DFT results

* a-InGaZnO (In:Ga:Zn = 5:1:6), O atom (bonded to 2 In and 1 Zn; to 3 In and 1 Zn without the defect; 2.76 Å from the defect) at an O vacancy holding one H (charge -1; as H on metal; the missing O was bonded to 1 In, 1 Ga and 1 Zn; nearest metals In at 1.7 Å, In at 2.0 Å, In at 2.3 Å, Zn at 2.3 Å and Zn at 3.7 Å): LAK on r2SCAN geometries (remark: such values missed their lab check; a learned potential made the glass; the structure isn't a minimum in HSE06; metals trap two of the electrons, and in HSE06 such forms are almost never as stable as charge +1) C_Q(¹⁷O) 4.16 MHz
* glassy InGaZnO₄, O atom (bonded to 2 In, 1 Ga and 1 Zn; 3.68 Å from the defect) at interstitial H (charge -1; as H on metal; nearest metals Zn at 1.7 Å, Zn at 1.7 Å, Zn at 2.6 Å, Zn at 2.8 Å and Zn at 3.3 Å): HSE06 on r2SCAN geometries (remark: such values missed their lab check; a learned potential made the glass; usually not the lowest form at this charge; includes a lasting rearrangement of the glass) C_Q(¹⁷O) -1.82 MHz
* amorphous indium-zinc oxide (1:3 In:Zn), O atom (bonded to 1 In and 3 Zn at 1.95 to 2.14 Å), quenched structure 4, no defects: r2SCAN with semicore states (remark: such values missed their lab check; a learned potential made the glass) C_Q(¹⁷O) 3.14 MHz
* amorphous Ga-Zn oxide (Ga:Zn = 2:1), O atom (bonded to 3 Ga at 1.88 to 1.92 Å), defect-free, quenched sample 2: r2SCAN with semicore states (remark: such values missed their lab check; a learned potential made the glass) C_Q(¹⁷O) 6.20 MHz
* amorphous indium-zinc oxide (2:1 In:Zn), O atom (bonded to 2 In and 2 Zn; 3.69 Å from the defect) at an O vacancy (charge +2; the missing O was bonded to 3 In and 1 Zn; nearest metals Zn at 1.9 Å, In at 2.1 Å, In at 2.4 Å, In at 2.9 Å and In at 3.3 Å): HSE06 on r2SCAN geometries (remark: such values missed their lab check; a learned potential made the glass; includes a lasting rearrangement of the glass) C_Q(¹⁷O) 1.81 MHz
* amorphous In-Ga-Zn oxide (In:Ga:Zn = 2:3:1), O atom (bonded to 3 In and 1 Ga at 1.85 to 2.31 Å), defect-free, quenched sample 1: LAK on r2SCAN geometries (remark: such values missed their lab check; a learned potential made the glass) C_Q(¹⁷O) 2.54 MHz
* a-InGaZnO (In:Ga:Zn = 1:1:2), O atom (bonded to 1 In, 1 Ga and 1 Zn; 3.00 Å from the defect) at an O vacancy holding one H (charge +1; as H on metal; the missing O was bonded to 1 Ga and 2 Zn; nearest metals Zn at 1.7 Å, Zn at 1.8 Å, Ga at 2.6 Å, Zn at 3.1 Å and Ga at 3.2 Å): r2SCAN (remark: such values missed their lab check; a learned potential made the glass) C_Q(¹⁷O) 4.80 MHz, EFG asymmetry parameter η 0.58
* amorphous In-Ga-Zn oxide (In:Ga:Zn = 10:1:1), O atom (bonded to 3 In at 2.10 to 2.13 Å), defect-free, quenched sample 1: r2SCAN with semicore states (remark: such values missed their lab check; a learned potential made the glass) C_Q(¹⁷O) 6.05 MHz
* amorphous indium-zinc oxide (1:1 In:Zn), O atom (bonded to 4 In; 3.43 Å from the defect) at an O vacancy holding one H (charge +1; as H on metal; the missing O was bonded to 3 In and 1 Zn; nearest metals Zn at 1.9 Å, In at 2.2 Å, In at 2.6 Å, In at 2.7 Å and Zn at 2.7 Å): HSE06 on r2SCAN geometries (remark: such values missed their lab check; a learned potential made the glass; the sign means little, as η is near 1) C_Q(¹⁷O) 1.76 MHz
* amorphous Ga-Zn oxide (Ga:Zn = 1:2), O atom (bonded to 1 Ga and 3 Zn; 3.56 Å from the defect) at interstitial H (charge +1; as a hydroxyl; nearest metals Zn at 2.5 Å, Zn at 2.7 Å, Zn at 2.8 Å, Ga at 2.8 Å and Ga at 3.1 Å): r2SCAN (remark: such values missed their lab check; a learned potential made the glass; includes a lasting rearrangement of the glass) C_Q(¹⁷O) 2.08 MHz, EFG asymmetry parameter η 0.29
* a-InGaZnO (In:Ga:Zn = 1:3:6), O atom (bonded to 1 In, 1 Ga and 1 Zn; 1.67 Å from the defect) at interstitial H (charge -1; as a hydroxyl; nearest metals Ga at 2.4 Å, Zn at 2.6 Å, In at 2.7 Å, In at 2.7 Å and Zn at 3.0 Å): HSE06 on r2SCAN geometries (remark: such values missed their lab check; a learned potential made the glass; metals trap two of the electrons, and in HSE06 such forms are almost never as stable as charge +1) C_Q(¹⁷O) -4.89 MHz
* amorphous indium-zinc oxide (1:2 In:Zn), O atom (bonded to 1 In and 3 Zn; 3.19 Å from the defect) at an O vacancy holding one H (charge +1; as H on metal; the missing O was bonded to 2 In and 2 Zn; nearest metals Zn at 1.9 Å, In at 2.1 Å, In at 2.3 Å, Zn at 2.9 Å and Zn at 3.5 Å): r2SCAN (remark: such values missed their lab check; a learned potential made the glass) C_Q(¹⁷O) 2.08 MHz, EFG asymmetry parameter η 0.36
* a-InGaZnO (In:Ga:Zn = 2:1:3), O atom (bonded to 2 In and 2 Zn; 2.65 Å from the defect) at an O vacancy (charge 0; the missing O was bonded to 1 In, 2 Ga and 1 Zn; nearest metals Ga at 1.5 Å, In at 1.9 Å, Zn at 2.0 Å, Ga at 2.4 Å and In at 3.2 Å): HSE06 on r2SCAN geometries (remark: such values missed their lab check; a learned potential made the glass) C_Q(¹⁷O) 3.48 MHz
* amorphous gallium-zinc oxide (5:1 Ga:Zn), O atom (bonded to 2 Ga and 1 Zn; 2.53 Å from the defect) at an O vacancy (charge 0; the missing O was bonded to 2 Ga and 1 Zn; nearest metals Ga at 1.6 Å, Ga at 1.8 Å, Zn at 2.5 Å, Ga at 3.0 Å and Ga at 3.3 Å): HSE06 on r2SCAN geometries (remark: such values missed their lab check; a learned potential made the glass) C_Q(¹⁷O) 5.87 MHz
* a-InGaZnO (In:Ga:Zn = 2:1:1), O atom (bonded to 2 In and 2 Zn; 3.03 Å from the defect) at an O vacancy holding two H (charge +2; as one H on metal and a hydroxyl; the missing O was bonded to 2 In and 2 Zn; nearest metals Zn at 1.9 Å, In at 2.2 Å, In at 2.2 Å, Zn at 2.6 Å and Zn at 3.5 Å): LAK on r2SCAN geometries (remark: such values missed their lab check; a learned potential made the glass) C_Q(¹⁷O) 1.15 MHz
* a-InGaZnO (In:Ga:Zn = 3:1:2), O atom (bonded to 3 In and 1 Zn at 1.91 to 2.24 Å), quenched structure 4, no defects: r2SCAN (remark: such values missed their lab check; a learned potential made the glass) C_Q(¹⁷O) 2.44 MHz, EFG asymmetry parameter η 0.33
* amorphous indium-gallium oxide (3:1 In:Ga), O atom (bonded to 3 In at 2.14 to 2.18 Å), quenched structure 4, no defects: r2SCAN (remark: such values missed their lab check; a learned potential made the glass) C_Q(¹⁷O) 4.97 MHz, EFG asymmetry parameter η 0.15
* amorphous In-Ga-Zn oxide (In:Ga:Zn = 1:3:2), O atom (bonded to 2 Ga and 1 Zn; 2.33 Å from the defect) at interstitial H (charge -1; as H on metal; nearest metals Ga at 1.5 Å, Zn at 2.6 Å, Ga at 3.0 Å, Ga at 3.0 Å and Ga at 3.1 Å): HSE06 on r2SCAN geometries (remark: such values missed their lab check; a learned potential made the glass; usually not the lowest form at this charge) C_Q(¹⁷O) 6.16 MHz
* amorphous In-Ga-Zn oxide (In:Ga:Zn = 5:1:3), O atom (bonded to 1 In, 1 Ga and 1 Zn; 2.45 Å from the defect) at interstitial H (charge -1; as H on metal; nearest metals In at 2.0 Å, In at 2.1 Å, In at 2.3 Å, Zn at 2.8 Å and Ga at 3.4 Å): r2SCAN (remark: such values missed their lab check; a learned potential made the glass; usually not the lowest form at this charge) C_Q(¹⁷O) 5.53 MHz, EFG asymmetry parameter η 0.71
* a-InGaZnO (In:Ga:Zn = 2:2:1), O atom (bonded to 3 Ga; 3.14 Å from the defect) at interstitial H (charge +1; as a hydroxyl; nearest metals Ga at 2.5 Å, In at 2.7 Å, Ga at 2.8 Å, Zn at 2.8 Å and In at 2.9 Å): r2SCAN (remark: such values missed their lab check; a learned potential made the glass) C_Q(¹⁷O) 5.53 MHz, EFG asymmetry parameter η 0.28
* a-InGaZnO (In:Ga:Zn = 4:2:3), O atom (neighbours Zn at 2.00 Å (which has 5 O), In at 2.10 Å (5 O), In at 2.23 Å (5 O), In at 2.26 Å (6 O); 2.58 Å from the defect) at an O vacancy holding two H (charge 0; as two H on metals; the missing O was bonded to 3 In; nearest metals In at 2.0 Å, In at 2.2 Å, In at 2.3 Å, Ga at 3.0 Å and Zn at 3.1 Å): HSE06 on r2SCAN geometries (remark: such values missed their lab check; a learned potential made the glass; the sign means little, as η is near 1) C_Q(¹⁷O) -1.69 MHz, EFG asymmetry parameter η 0.80
* a-InGaZnO (In:Ga:Zn = 4:1:1), O atom (bonded to 3 In and 1 Zn; 3.33 Å from the defect) at an O vacancy (charge 0; the missing O was bonded to 4 In; nearest metals In at 1.7 Å, In at 1.9 Å, In at 2.4 Å, In at 2.7 Å and In at 3.5 Å): HSE06 on r2SCAN geometries (remark: such values missed their lab check; a learned potential made the glass; the sign means little, as η is near 1) C_Q(¹⁷O) 1.59 MHz
* amorphous In-Ga-Zn oxide (In:Ga:Zn = 1:1:4), O atom (bonded to 3 Zn; to 1 In and 3 Zn without the defect; 1.59 Å from the defect) at interstitial H (charge -1; as a hydroxyl; nearest metals In at 2.5 Å, Zn at 2.7 Å, Zn at 2.7 Å, Zn at 2.7 Å and Zn at 2.7 Å): HSE06 on r2SCAN geometries (remark: such values missed their lab check; a learned potential made the glass; metals trap two of the electrons, and in HSE06 such forms are almost never as stable as charge +1; includes a lasting rearrangement of the glass) C_Q(¹⁷O) 2.93 MHz
* amorphous indium-gallium oxide (1:1 In:Ga), O atom (bonded to 1 In and 2 Ga; 3.09 Å from the defect) at interstitial H (charge +1; as a hydroxyl; nearest metals Ga at 2.4 Å, In at 2.7 Å, Ga at 2.8 Å, In at 2.9 Å and In at 3.1 Å): LAK on r2SCAN geometries (remark: such values missed their lab check; a learned potential made the glass; includes a lasting rearrangement of the glass) C_Q(¹⁷O) 5.19 MHz